Simulation summary

Ga2Te5 (space group No. 12) by r²SCAN+rVV10 => monolayer thickness excluding van der Waals radii 4.08 Å, lattice strain on going from bulk to free-standing monolayer -0.5 %, repeat distance per layer in the bulk 6.65 Å, nearest atom-pair distance across the interlayer gap 3.99 Å
Ca6HfO8 (space group Fm-3m), self-trapped hole by DFT-r2SCAN => stabilisation energy of the self-trapped state 0.51 eV, level position above the VBM 1.53 eV, lattice deformation energy 1.02 eV